Computed values

1. monoclinic Mn₄RhS₈ in C2/m, no. 12: HSE calculated least direct gap 0.35 eV
2. Fe8Al2Si in R-3m: r²SCAN largest atomic moment 2.65 μB, magnetisation 1.68 T, size of the spin polarisation at Fermi level 42 %, lead of parallel spins over the best other order 28 meV per magnetic atom